DFT results

YSc2Ga2N5 (R-3m, no. 166), neutral H_i, 30-atom cell, from the pure elements | PBEsol | formation energy: 0.87 eV
In2Al3P5 (Cm, no. 8), neutral V_P (site 4 of 5), 30-atom cell, from the pure elements | PET-MAD-S 1.6 (machine-learned potential) | formation energy: 2.33 eV
1T-TiSe2 (P-3m1), neutral Se interstitial, 27-atom cell, Ti-rich | PET-OMat-S (machine-learned potential) (remark: doubtful: it includes the strain energy of another functional's geometry) | formation energy: 4.64 eV
zinc sulfide (I-4m2, no. 119), neutral V_S, under -1.2% of biaxial strain in the (001) plane, 32-atom cell, S-rich | PBEsol+D3 (remark: doubtful: it includes the strain energy of another functional's geometry) | formation energy: 4.64 eV
Mo6GaAl (Pm-3, no. 200), neutral V_Al, 32-atom cell, from the pure elements | PET-OMAD-S (machine-learned potential) | formation energy: 4.00 eV
La3InC (Pm-3m, no. 221), neutral V_In, 40-atom cell, from the pure elements | PBE (remark: doubtful: it includes the strain energy of another functional's geometry) | formation energy: 2.70 eV
Ge3Si5 (Amm2, no. 38), neutral V_Si (next to 2 Ge and 2 Si), 32-atom cell, Ge-rich | optB88-vdW (remark: doubtful: it includes the strain energy of another functional's geometry) | formation energy: 2.85 eV
Ga3Al3As5Sb (P3m1), neutral Ga vacancy (site 3 of 3), 36-atom cell, from the pure elements | PBE (remark: doubtful) | formation energy: 3.24 eV
Li2SnN2 (P-3m1, no. 164), neutral V_Sn, 45-atom cell, from the pure elements | PBEsol | formation energy: 6.96 eV
GeSi6C6Sn (Cm, no. 8), neutral C_Si (site 2 of 6), 42-atom cell, from the pure elements | PBE | formation energy: 2.35 eV
Sc3InN4 (Pm-3m, no. 221), neutral V_In, 32-atom cell, from the pure elements | PBE (remark: doubtful: it includes the strain energy of another functional's geometry) | formation energy: 3.42 eV
aluminum nitride, neutral V_N in a sheet, 32-atom cell, N-rich | PBEsol | formation energy: 4.94 eV
GaAl2Sb3 (P3m1, no. 156), neutral Ga_Al (site 2 of 2), 24-atom cell, from the pure elements | LAK (remark: doubtful: it includes the strain energy of another functional's geometry) | formation energy: -0.09 eV
scandium tantalate (Cmmm, no. 65), neutral V_O (next to 1 Sc and 2 Ta), under -1.6% of biaxial strain in the (001) plane ({001} on the underlying tetragonal axes), 24-atom cell, from the pure elements | PBE (remark: doubtful: it includes the strain energy of another functional's geometry) | formation energy: 6.27 eV
FePtNi6 (P4/mmm, no. 123), neutral V_Ni (next to 4 Fe and 8 Ni), 32-atom cell, from the pure elements | TPSS (remark: doubtful: it includes the strain energy of another functional's geometry) | formation energy: 2.11 eV
Ga2SbAs (P3m1, no. 156), neutral V_As (site 2 of 3), 36-atom cell, from the pure elements | PBE (remark: doubtful) | formation energy: 2.59 eV